At the GW (G₀W₀@r²SCAN) level, rhombohedral AlHgSbTe (space group R3m) shows a computed direct gap E_g,dir of 0.973 eV.